Task: estimate the RPBE result for the (100) surface of A15 Mo3Si [Pm-3n].
Answer: DFT-RPBE adsorption energy E$_{ads}$ of O -1.29 eV, DFT-RPBE adsorption energy E$_{ads}$ of C 1.72 eV and DFT-RPBE ΔΔE_ads(C − O) 3.01 eV

Task: estimate the RPBE result for the (001) surface of NdCu9Sn4 [I4/mcm].
Answer: DFT-RPBE adsorption energy E$_{ads}$ of O 0.059 eV, DFT-RPBE OOH adsorption energy 2.40 eV and energy of adsorption of O minus that of OOH using the Hammer–Hansen–Nørskov revised PBE (RPBE) functional -2.34 eV

Task: estimate the RPBE result for hexagonal intermetallic SrPd$_{5}$ [P6/mmm, No. 191] (remark: +0.73 eV on another face).
Answer: DFT-RPBE adsorption energy E$_{ads}$ of O 0.24 eV

Q: What does RPBE give for FeSi-type cobalt monosilicide (slab: large) (remark: −0.47 eV on another face)?
A: The DFT-RPBE adsorption energy E$_{ads}$ of O is -0.04 eV.

Q: What does RPBE give for the (102) surface of MoGe2 [Pnma]?
A: The DFT-RPBE adsorption energy E$_{ads}$ of O is -0.33 eV.

Q: What does RPBE give for the (001) surface of TaPd [P4/nmm]?
A: The DFT-RPBE adsorption energy E$_{ads}$ of O is -0.31 eV.

Q: What does RPBE give for Sn4Pd8DyLi3 [P4/mmm] (remark: −0.21 eV on another face)?
A: The DFT-RPBE adsorption energy E$_{ads}$ of O is -0.93 eV.

Q: What does RPBE give for the (11-21) surface of Ti2Ge [P-62m]?
A: The DFT-RPBE adsorption energy E$_{ads}$ of O is -3.342 eV.

Task: estimate the RPBE result for a hexagonal intermetallic VAl$_{5}$(11-20) slab [P6$_{3}$22, No. 182].
Answer: DFT-RPBE adsorption energy E$_{ads}$ of O -1.745 eV

Task: estimate the RPBE result for the (131) surface of orthorhombic HfTaB$_{3}$ (hafnium tantalum boride) [Cmcm, No. 63].
Answer: DFT-RPBE adsorption energy E$_{ads}$ of O -2.121 eV

Q: What does RPBE give for rhombohedral intermetallic Nb$_{3}$W$_{5}$ [R-3m, No. 166] (slab: large)?
A: The DFT-RPBE adsorption energy E$_{ads}$ of O is -2.07 eV.

Task: estimate the RPBE result for a monoclinic intermetallic NbW$_{4}$(100) slab [C2/m, No. 12].
Answer: DFT-RPBE adsorption energy E$_{ads}$ of O -1.91 eV, DFT-RPBE adsorption energy E$_{ads}$ of C 1.02 eV and DFT-RPBE ΔΔE_ads(C − O) 2.93 eV

Task: estimate the RPBE result for the (100) surface of cubic BiCu$_{7}$O$_{12}$ (bismuth copper oxide) [Im-3, No. 204].
Answer: DFT-RPBE adsorption energy E$_{ads}$ of O 2.59 eV, DFT-RPBE adsorption energy E$_{ads}$ of Cl 0.19 eV and DFT-RPBE ΔΔE_ads(O − Cl) 2.40 eV

Q: What does RPBE give for a monoclinic intermetallic FeCo$_{6}$Ga$_{3}$(10-2) slab [P2$_{1}$/m, No. 11]?
A: The DFT-RPBE adsorption energy E$_{ads}$ of O is -0.008 eV.

Task: estimate the RPBE result for the (001) surface of monoclinic Ac$_{5}$Ir$_{2}$O$_{12}$ (actinium iridium oxide) [C2/m, No. 12] (slab: large).
Answer: DFT-RPBE adsorption energy E$_{ads}$ of O 1.80 eV

Q: What does RPBE give for a D019 Fe$_{3}$Sn(10-10) slab?
A: The DFT-RPBE adsorption energy E$_{ads}$ of O is -0.019 eV.

Q: What does RPBE give for a rhombohedral intermetallic Mn$_{3}$Pd$_{5}$Sn$_{2}$(11-20) slab [R-3m, No. 166] (slab: large)?
A: The DFT-RPBE adsorption energy E$_{ads}$ of O is -0.20 eV, the DFT-RPBE CO adsorption energy is -0.72 eV and the energy of adsorption of O minus that of CO using the Hammer–Hansen–Nørskov revised PBE (RPBE) functional is 0.52 eV.

Q: What does RPBE give for the (010) surface of Cu2GeSe2S [Imm2]?
A: The DFT-RPBE adsorption energy E$_{ads}$ of O is 2.17 eV, the DFT-RPBE CO adsorption energy is -0.44 eV and the energy of adsorption of O minus that of CO using the Hammer–Hansen–Nørskov revised PBE (RPBE) functional is 2.61 eV.

Task: estimate the RPBE result for monoclinic Cu$_{2}$Pd$_{3}$Se$_{4}$ (copper palladium selenide) [P2$_{1}$/c, No. 14].
Answer: DFT-RPBE adsorption energy E$_{ads}$ of O 1.87 eV

Q: What does RPBE give for a θ-Fe$_{4}$Al$_{13}$(001) slab?
A: The DFT-RPBE adsorption energy E$_{ads}$ of O is -1.97 eV, the DFT-RPBE CO adsorption energy is -1.94 eV and the energy of adsorption of O minus that of CO using the Hammer–Hansen–Nørskov revised PBE (RPBE) functional is -0.04 eV.

Task: estimate the RPBE result for the (01-12) surface of rhombohedral SrAg$_{3}$As$_{2}$ (strontium silver arsenide) [R-3m, No. 166] (slab: large) (remark: relaxed again to a volume 9% larger than its try's).
Answer: DFT-RPBE adsorption energy E$_{ads}$ of O 0.054 eV, DFT-RPBE OOH adsorption energy 3.61 eV and energy of adsorption of O minus that of OOH using the Hammer–Hansen–Nørskov revised PBE (RPBE) functional -3.55 eV

Task: estimate the RPBE result for ZnNi3B2 (001) [C2/m].
Answer: DFT-RPBE adsorption energy E$_{ads}$ of O 0.36 eV, DFT-RPBE CO adsorption energy -0.37 eV and energy of adsorption of O minus that of CO using the Hammer–Hansen–Nørskov revised PBE (RPBE) functional 0.73 eV

Q: What does RPBE give for a wurtzite-stannite CZGeS(010) slab?
A: The DFT-RPBE adsorption energy E$_{ads}$ of O is 2.17 eV, the DFT-RPBE OH adsorption energy is 1.23 eV and the energy of adsorption of O minus that of OH using the Hammer–Hansen–Nørskov revised PBE (RPBE) functional is 0.94 eV.

Q: What does RPBE give for orthorhombic intermetallic ScMgGa$_{2}$ [Amm2, No. 38] (remark: −1.49 eV on another face)?
A: The DFT-RPBE adsorption energy E$_{ads}$ of O is -1.75 eV.